We ran r2SCAN meta-GGA on an O atom (bonded to 4 In; 2.75 Å from the defect) at interstitial H (charge +1; as a hydroxyl; nearest metals Ga at 2.5 Å, In at 2.6 Å, In at 2.8 Å, In at 3.1 Å and In at 3.3 Å) in amorphous In-Ga-Zn oxide (In:Ga:Zn = 3:2:1) (remark: not checked against measurements; a learned potential made the glass; without the cell's charged background, about 0.2 eV higher per unit of positive charge; with the core hole its sign may differ) and found that its initial-state ΔBE(O 1s) vs. the O mean in the defect-free film is 0.29 eV and its O 1s BE shift (initial state only, same atom, defective minus pristine) is 0.18 eV.